When CH₃C(CH₃)N(ads) → CH₃C(CH₂)N(ads) + H(ads) on Al-terminated NiAl(100) is calculated with harmonic transition-state theory on RPBE//rev-vdW-DF2, the log10 kf(200 °C) in s⁻¹ is 1.5, the log10 kf(300 °C) in s⁻¹ is 3.2, the log10 kf(400 °C) in s⁻¹ is 4.5 and the base-10 logarithm of the per-site reverse rate constant in s⁻¹ at 300 °C and unit coverages is 2.4.
When the beryllium–vacancy complex (Be_Ga–V_O) in monoclinic Ga₂O₃ (charge 0, spin 1/2, on the Ga site with 4 O at a mean 1.84 Å and the O site with 3 Ga at a mean 1.91 Å, about Cs symmetry, nucleus: Ga with 6 O at 1.93 to 2.12 Å, 3.08 Å from the atom with the most spin, mean of 2 alike) is calculated with r²SCAN on HSE06 geometries (remark: this charge is never the stable one), the CQ(⁶⁹Ga) is 11.3 MHz and the ∫(ρ↑ − ρ↓) dV over the atom's Voronoi cell is 0.004 electrons.
We ran r²SCAN on HSE06 geometries on platinum substituting for gallium in GaN (charge -1, spin 1, about C3v symmetry, nucleus: Ga with 4 N at 1.93 to 1.95 Å, 6.38 Å from the atom with the most spin, mean of 6 alike) and found that its ∫(ρ↑ − ρ↓) dV over the atom's Voronoi cell is 0.001 electrons.
When a C atom (bonded to O and 2 C, and to O of the surface) of intact adsorbed hexafluoroacetylacetone (enol) on clean (001) face of HfO₂ in the monoclinic phase (coverage 0.95 per nm²) is calculated with PBEsol ΔSCF on r²SCAN+rVV10 geometries (remark: its lab check passed, but had no case like this; the surface is metastable, as it has a lower form; at best metastable, as a reacted form is lower; a bond of the surface opens), the C 1s core-level binding energy (CLBE, from the surface's pre-adsorption vacuum level, aligned to one measured peak) is 294.33 eV.
We ran DFT-r2SCAN on an H that isn't a hydroxyl's at an O vacancy holding one H (charge 0; with one electron trapped on metals) in amorphous indium-zinc oxide (2:1 In:Zn) (remark: not checked against measurements; a learned potential made the glass; such forms are almost never the stable ones; most sites may ionize in a larger cell; some sites aren't minima in HSE06; some sites ionize in HSE06; some sites have a separate and much higher structure than the next lower charge's) and found that its ¹H isotropic hyperfine coupling a_iso averaged over 11 sites is 87 MHz, its ¹H isotropic hyperfine coupling a_iso (lowest of 11 sites) is 30 MHz, its highest ¹H isotropic hyperfine coupling A_iso among 11 sites is 229 MHz, its standard deviation (1σ) of the ¹H isotropic hyperfine coupling constant over 11 sites is 69 MHz, its a_iso(¹H), mean of 4 sites with 2 In bonded is 120 MHz and its mean isotropic hyperfine coupling constant of ¹H over the 3 sites bonded to 1 In and 2 Zn is 47 MHz.
When diffusion of interstitial sodium in ZrC (Fm-3m) is calculated with DFT-r2SCAN, the Bader charge on Na in the most stable configuration is 0.70 e, the m_Na, lowest-energy state is 0 μ_B, the relaxation volume in the lowest-energy state is 16.3 Å^3, the shortest Na-C distance in the lowest-energy state is 2.16 angstrom and the shortest Na-Zr distance in the lowest-energy state is 2.31 angstrom.
We ran DFT-r2SCAN on Si₃Ge (P-4m2) with a substitutional Bi concentration of 1.9×10²⁰/cm³ (0.521% of Si lattice sites) (ordered alloy, periodic array of neutral dopants, site beside 2 Si and 2 Ge, at the undoped r2SCAN lattice, site symmetry mm2) (remark: the same calculation in HSE06 missed its lab check; another form is close in energy, and other methods may prefer it) and found that its Δm*_opt/m*_opt due to SOC (rigid-band undoped host, same electron count) is 0.0 %.
We ran RPBE on rescaled r²SCAN geometries on a freestanding 0.78 nm (10-11) film of NbSi₂ (P6₂22) (20 atomic layers, both faces Si-terminated and cut 0.67 Å above the next Si layer, 300 K, current along [1-210]) (remark: not checked against measurements; partly reconstructed from the ideal cut) and found that its ballistic conductance divided by width (Gb/W) is 1.69 G₀/nm, its specific ballistic conductance Gb/A is 0.166 ×10¹⁵ S/m², its ballistic conductance per area normalized to the bulk value is 0.470 and its conductivity relative to bulk at the same constant relaxation time is 0.302.